Task: estimate the optB88-vdW result for BaAg2Sn2 (I4/mmm).
Answer: density of electronic states g(E) within roughly 0.2 eV on either side of the Fermi level 0.384 states/eV per atom

Q: What does DFT (PBEsol) give for Ti3ZnGa3Ge2 (P-62m) (remark: doubtful)?
A: The electron-phonon resistivity at 300 K is 80.4 μΩ cm.

Task: estimate the r2SCAN meta-GGA result for TlMgZnBO3Br2 (R3).
Answer: low-frequency dielectric constant 7.0

Q: What does PET-OMAD-S (machine-learned potential) give for AgAsS (Pnma)?
A: The V/N is 22.8 Å3/atom.